DFT results

PBE+U gives Li3EuPt3Ni5 (R3m) a V/N of 15.3 Å³ per atom.
AM05 predicts that InSc$_{5}$N$_{6}$ (Cmmm) (remark: doubtful: the gap is so narrow that the bands may be inverted) has a direction-averaged hole mass m$_{h}$ (harmonic mean) of 0.328 m_0.
PET-OMat-S (machine-learned potential) predicts that TiSrLiH$_{6}$ (F$\bar{4}$3m) has an arithmetic mean of the Voigt and Reuss shear moduli of 21.19 GPa, a Young's modulus E in the Hill approximation of 53.18 GPa, a C11 of 63.98 GPa, a C12 of 22.23 GPa, a C44 of 21.40 GPa and a Hill-averaged Poisson ratio of 0.255.
PBEsol predicts that Ag$_{2}$S (Cmcm) (-1.5% biaxial strain in (001), no Poisson relaxation) (remark: without LO-TO splitting) has a highest-frequency Γ mode without LO–TO splitting of 291 1/cm.
r²SCAN gives Sn$_{3}$Ge$_{4}$Si$_{3}$ (Cm) (under biaxial strain of +1% in the (11$\bar{2}$0) plane) a ΔE vs. the undeformed cell of 1.894 meV per atom and an average in-plane stress (tensile positive) of 1.349 GPa.
PBEsol gives a 2D form of TiSe$_{2}$ a workfunction of 5.34 eV.
CHGNet 0.3.0 (machine-learned potential) gives MnFePt6 (P4/mmm) (+1.5% biaxial strain in the (100) plane) a V/N of 15.1 Å³ per atom.
PBEsol gives Rb2LuAgI6 (Fm-3m) a conduction-band effective mass of 0.22 m_0.